Calculated properties

Calculations on a freestanding 0.75 nm (101) film of tetragonal CuAl₂ in I4/mcm (atomic layers: 12, termination: Al on Cu (both surfaces), as-cut outer layer spacing: 0.34 Å, adsorbate: F (ordered, top surface), coverage: 4.3 atoms/nm², temperature: 300 K, current direction: [010]) with PBEsol on rescaled r2SCAN geometries (remark: not checked against measurements) yield a ballistic conductance per width (Fermi level shifted by -0.2 eV) of 5.95 G₀/nm, a ballistic conductance per width (Fermi level shifted by -0.1 eV) of 6.18 G₀/nm, a ballistic conductance per width (Fermi level shifted by +0.1 eV) of 6.01 G₀/nm and a ballistic conductance per width (Fermi level shifted by +0.2 eV) of 5.70 G₀/nm.

Calculations on a Si dangling bond (backed by two Si and one O) near the interface of Al-doped HfO2/SiO2 on Si(001) (0.4 Å into the Si from interface 4, the lower (001) face of Si against SiO2, total charge 0, reaction: Si• + H2 → Si-H + H) with DFT-r2SCAN (remark: one path at one site in one model; an end point may not be fully relaxed; the same calculation in HSE06 missed its lab check) yield a reaction energy from separated reactants to separated products of 1.01 eV.